{"formula": "hydrogenated amorphous silicon carbon nitride (SiCN:H) with 39 at.% H (model composition Si₃₆N₂₂C₂₈H₅₄)", "case": "reaction Si-H + CH3OH → Si-OCH3 + H2 of one molecule with one Si-H bond, one 1.5 Å bond chosen for a low-energy saddle point, first coordination shell 2 H + 1 N + 1 C around the attacked Si and 1 Si around the leaving H", "xc": "r²SCAN+rVV10", "remark": "this method missed its lab check on reaction energies; the glass is a bond-switching model", "reaction free energy (25 °C, 1 bar of each gas, by-product in the gas phase) [eV]": -1.08, "reaction free energy (400 °C, 1 bar of each gas, by-product in the gas phase) [eV]": -0.88, "reaction free energy (900 °C, 1 bar of each gas, by-product in the gas phase) [eV]": -0.67}